Calculated properties

crystal & space group & case & theory & remark & result \\
\hline
clean Ge(001)-2×1 & - & band of the bend of GeH bonded to B and two Ge (mixed with the rock of BH2 bonded to two Ge; the higher in wavenumber of 2 such; one mode per cell) at the reacting site after the step BH3(g) → BH2* + H* (at the two atoms of one dimer (bare Ge and bare Ge)), 2.6 nm² cell & r2SCAN+rVV10 & other bonds also changed, which the equation doesn't show; the product may have lower forms & relative contribution of the named vibration to the band 69 % \\
a-InZnO (In:Zn = 5:1) & - & In atom (bonded to 5 O; 3.67 Å from the defect) at interstitial H (charge -1; as H on metal; nearest metals Zn at 1.8 Å, In at 2.0 Å, In at 3.3 Å, In at 3.3 Å and In at 3.4 Å) & LAK on r2SCAN geometries & such values missed their lab check, which had only other elements; a learned potential made the glass; usually not the lowest form at this charge & ¹¹⁵In nuclear quadrupole coupling constant (C_Q) 307 MHz \\
first transition state (TS1) for breaking the Si-N bond of the Si3N4 model cluster Si(OH)₃-NH₂ with HF₂⁻(aq) & - & no further explicit waters, etchant at 1 mol/L, associative path; at this point: Si-F forms & B3LYP-D4/C-PCM & - & distance between the central Si and the leaving N 1.709 angstrom; modulus of the imaginary frequency ωi 169 cm^-1; silicon–fluorine separation along the forming bond 2.240 angstrom; forming bond–leaving group bond angle 81 deg \\
CH₃CH₂I* → CH₂CH₂I* + H* on Ru(0001) precovered with 1.3 dmpd nm⁻² & - & 1.59 nm² cell, dmpd: 2,4-dimethylpentadienyl & harmonic transition-state theory on optB88-vdW//rev-vdW-DF2 & the same calculation in rev-vdW-DF2 missed its lab check on clean surfaces' barriers; any barrier to entering the layer is left out; the saddle is mainly another motion than the bond's breaking; may be too fast, as any rise to the separated fragments isn't counted; a reactant or product has no intact minimum; further bonds break past the saddle & decadic logarithm of the reactive sticking coefficient at 300 °C in the absence of blocking by the layer 0.0 \\
titanium diboride (TiB₂) & P6/mmm & Cd diffusion by exchange with a vacancy, on Ti's site, paired with a vacancy of Ti & RPBE on r2SCAN geometries & the same calculation in r2SCAN missed its lab check; may not be converged with the cell's size & extrinsic diffusion activation energy (fixed vacancy concentration) 5.11 eV \\
gaseous TiCl3(StBu) & - & name: (tert-butanethiolato)trichlorotitanium & G0W0@ωB97X-D3(BJ)//ωB97X-D3(BJ) & not checked against measurements & BE of occupied level 19 (levels counted from the highest, degeneracies grouped) 24.6 eV; BE of occupied level 20 (levels counted from the highest, degeneracies grouped) 26.4 eV \\
Ru atom inserted into amorphous As₂Se₃ & - & charge -1, Fermi level at mid-gap, mean over cells' lowest sites & PBEsol on r2SCAN geometries & not checked against measurements; a learned potential made the glass; the guest binds to a flaw of the glass in some cells; this method may prefer other sites & heat of solution relative to bulk Ru -0.20 eV; solution energy relative to a free Ru atom -7.97 eV \\
CHCHCCHCHCHCC* + O* → CHCHCCCHCHCC* + OH* on Rh(100) & - & - & rev-vdW-DF2 & - & C–H distance in the transition state, breaking bond 1.54 angstrom; H···O distance in the TS geometry (bond making) 1.14 angstrom; rigid-slab imaginary frequency at the first-order saddle point, given as a positive number 924 cm^-1; transition-state net Bader charge of the adsorbate -1.48 e; ZPE correction to the forward barrier -0.15 eV \\
α-tellurium dioxide & - & point defect Agᵢ & r2SCAN with HSE06 band edges & a lower state may be missing; less sure for a partly filled d or f shell; an unsure finite-size correction; the carriers may be the host's own; a charge may not be stable; the host's gap may be too narrow & ε(+3/+2) − Ev 0.46 eV; Ec − ε(+3/+2) 3.71 eV \\
N(CH₃)₂* → CH₃NCH₂* + H* on C-precovered, Si-terminated Mo₃Si(110) (8.9 C/nm²) & - & 1.35 nm² cell & rev-vdW-DF2 & this method missed its lab check on clean surfaces' barriers; the barrier may be too high, as the path starts above the reactants' lowest state; the surface itself rearranges; the layer rearranges into a higher form than its reference, and a lower one may exist; may include a further rebuilding of the surface & transition-state destabilisation relative to the clean surface, both energies referenced to the gas (positive = less stable) 0.07 eV \\
entrance-channel complex for gas-phase formation of Al(SiHClCH₃)(CH₃)Cl from Al(CH₃)₂Cl and SiHCl by insertion & - & singlet & ωB97X-D3(BJ) & - & relative entropy at 298 K and 1 bar (vs. separated reactants) -177.1 J/(mol K); Al···Cl separation in the additional bonding contact between the reactants 2.31 angstrom; MBO of the extra Al–Cl bond between the two reactants 0.60; Cl···Si separation in the additional bonding contact between the reactants 2.31 angstrom; MBO of the extra Cl–Si bond between the two reactants 0.69; net charge of the first reactant fragment from Hirshfeld population analysis 0.01 e \\
Ag & Fm-3m & in tension along [100], other stresses relaxed & r²SCAN & - & true axial stress σt under 1% tensile strain 0.43 GPa; true axial stress σt under 2.5% tensile strain 1.18 GPa; true axial stress σt under 5% tensile strain 2.60 GPa; true axial stress σt under 7.5% tensile strain 4.14 GPa; true axial stress σt under 10% tensile strain 5.66 GPa \\
wurtzite Al₀.₆₇Sc₀.₃₃N(0001) thin-film capacitor with its top and bottom Mo(110) electrodes shorted together & - & 8 cation planes thick, ordered alloy with zigzag chains of the rarer cation, bcc Mo strained to fit the film, abrupt single-domain model, with 1/3 N removed and 1/3 O added for each outermost cation at its top interface, at the top electrode & PBEsol on r2SCAN+rVV10 geometries & the same calculation in r2SCAN+rVV10 missed its lab check; includes any change in the interface's bonding & change in electron Schottky barrier height on polarization reversal (P away from minus toward the electrode) 0.19 eV \\
wurtzite gallium(III) nitride & - & Be_Ga–In_Ga complex, charge 0, spin 1/2, about C1 symmetry, nucleus: N with 3 Ga at 1.94 Å, with the most spin & HSE06 & - & smallest-magnitude principal value of the ¹⁴N hyperfine tensor -5.94 MHz; ¹⁴N principal hyperfine coupling constant (middle by magnitude) -5.95 MHz; A(¹⁴N) principal value (largest in magnitude) 104 MHz; core spin-polarisation contribution to the ¹⁴N Fermi contact term -37.3 MHz \\
Mn-for-Sc substitution at the CSL interface of Al₃Sc(111) and Ti-terminated TiN(111) & - & one solute atom per 0.87 nm², matched at 1:4 surface cells, rotated by 0°, TiN strained by -3.4% and -3.4% & r²SCAN & not checked against measurements; an idealized interface, with no sites tried inside the TiN; the conductor would break within itself first & EFS^seg, bulk Al₃Sc substitutional site to Al₃Sc fracture surface (negative if bound) -0.55 eV \\
hydroxylated m-HfO₂(1̄11) surface (OH coverage: 2.3 nm⁻² terminal, 2.3 nm⁻² bridging) & - & band of the O-H stretch of OH bonded to Hf (one mode per cell) at the reacting site before the step O-H* + GaEt3 → O-GaEt2* + C2H6, 1.3 nm² cell & rev-vdW-DF2 & - & average interatomic distance in the bonds that stretch 0.972 angstrom \\
Zn2SnO4 & P4122 & Cu on Sn's site & r²SCAN & this charge state isn't settled & dNN(Cu–O) at q = +1 1.94 angstrom; Cu displacement from the ideal lattice site, charge state +1 0.07 angstrom; dNN(Cu–O) at q = 0 1.92 angstrom; Cu displacement from the ideal lattice site, charge state 0 0.06 angstrom; dNN(Cu–O) at q = -1 1.99 angstrom; Cu displacement from the ideal lattice site, charge state -1 0.03 angstrom \\
AlTi₂C & P6₃/mmc & Cr diffusion by exchange with a vacancy, on Al's site, paired with a vacancy of Al & PBEsol on r2SCAN geometries & the same calculation in r2SCAN missed its lab check & extrinsic diffusion activation energy (fixed vacancy concentration) 0.76 eV \\
substitutional Pt on the Ta site in amorphous Ta₅₀C₂₅N₂₅ & - & mean over sites & PBEsol on r2SCAN geometries & not checked against measurements; a learned potential made the glass; some hops differ from the host atom's; sites were chosen for an easy hop of the host's atom & dopant–vacancy pair binding energy, adjacent Ta vacancy, positive if attractive -0.45 eV \\
6-atom Mg cluster on clean beta-phase Si₃N₄(0001) & - & lowest form found, unreacted with the surface & HSE06+D3(BJ)//r2SCAN+rVV10 & the same calculation in r2SCAN+rVV10 missed its lab check; the program warned about an electronic state; the surface is metastable, as it has a lower form; the flat form isn't level & cluster binding energy per atom with respect to atoms in vacuum (> 0 if bound) 3.17 eV; dissociation energy into adsorbed 4-atom and 2-atom clusters -1.64 eV \\
Si(100)-(2×1), with one NH2 and one H on each dimer, and every NH2 on the same side of the row & - & band of the Hf-N stretch of NH bonded to Hf and Si (one mode per cell) at the reacting site after the step N-H* + Hf(NEtMe)4 → N-Hf(NEtMe)3* + HNEtMe, 1.2 nm² cell & PBEsol & not checked against measurements; the product may have lower forms; rough, from few k-points & IR intensity per cell summed over both in-plane directions 74 km/mol \\
the gas-phase protolysis Si(CH3)4 + PH3 → CH3Si(CH3)2PH2 + CH4 & - & - & ωB97X-D3(BJ) & - & length of the reacting Si–C bond in the first reactant 1.88 angstrom; Si-C Mayer BO (reacting bond, reactant 1) 1.12; q(Si) (Hirshfeld, reactant 1) 0.39 e; d(H–P) of the reacting bond in the second reactant 1.42 angstrom; MBO of the reacting H–P bond in reactant 2 0.98 \\
IrF₆ adsorbed on Si-terminated IrSi(011) (axes b < a < c) carrying 5.1 preadsorbed F per nm² & - & 1.57 nm² cell & rev-vdW-DF2 & an adsorbed state may be short-lived & net charge of the adsorbed species by Bader analysis -1.13 e; adsorbate-induced work function change 0.70 eV; maximum harmonic vibrational wavenumber of the adsorbate 657 cm^-1 \\
the reaction SiBr3I* → SiBr2I* + Br* on Si-terminated Mo5Si3(110) & - & - & harmonic transition-state theory on rev-vdW-DF2 & this method missed its lab check on barriers; DFT didn't follow the whole path & lg(k_fwd/s⁻¹) at 200 °C 11.5; lg(k_fwd/s⁻¹) at 300 °C 11.7; lg(k_fwd/s⁻¹) at 400 °C 11.8; log10 of the reverse reaction rate per site in s⁻¹ at unit coverages and 300 °C -4.7; log10 of the reactive sticking probability at 300 °C 0.0 \\